| Crystal | Symmetry | Case | Method | Remark | Result |
|---|---|---|---|---|---|
| TiAl3 | I4/mmm | solute Ga atoms, Δμi ≤ 0 and vacancy E_f ≥ 0 as the only bounds on the rich limits, no limits from other compounds | r2SCAN | this method missed its lab check; this route is in doubt | Ti-rich equilibrium activation enthalpy of diffusion via V_Al, with its most stable site as the zero of energy 2.95 eV; activation energy for Al-vacancy-mediated diffusion at equilibrium under Al-rich conditions, referenced to the most stable site 3.54 eV |
| Al3Sc | Pm-3m | solute Mg atoms, Δμi ≤ 0 and vacancy E_f ≥ 0 as the only bounds on the rich limits, no limits from other compounds | PBEsol on r2SCAN geometries | the same calculation in r2SCAN missed its lab check | activation energy for Al-vacancy-mediated diffusion at equilibrium under Al-rich conditions, referenced to the most stable site 2.74 eV; Sc-rich equilibrium activation enthalpy of diffusion via V_Al, with its most stable site as the zero of energy 1.98 eV |
| CuAl2 | I4/mcm | solute Ni atoms, Δμi ≤ 0 and vacancy E_f ≥ 0 as the only bounds on the rich limits, no limits from other compounds | PBEsol on r2SCAN geometries | the same calculation in r2SCAN missed its lab check | Cu-rich equilibrium activation enthalpy of diffusion via V_Al, with its most stable site as the zero of energy 2.93 eV; activation energy for Al-vacancy-mediated diffusion at equilibrium under Al-rich conditions, referenced to the most stable site 3.97 eV |
| NiAl | Pm-3m | solute Mn atoms, Δμi ≤ 0 and vacancy E_f ≥ 0 as the only bounds on the rich limits, no limits from other compounds | PBEsol on r2SCAN geometries | the same calculation in r2SCAN missed its lab check | Ni-rich equilibrium activation enthalpy of diffusion via V_Al, with its most stable site as the zero of energy 3.18 eV; activation energy for Al-vacancy-mediated diffusion at equilibrium under Al-rich conditions, referenced to the most stable site 5.19 eV |